DFT results

Crystal  Space group  System  Functional  Shortest distance between the two Mo atoms [Å]
Rh$_7$MoNb$_8$  Fmmm, No. 69  two dopants in close proximity  DFT (PBEsol)  3.014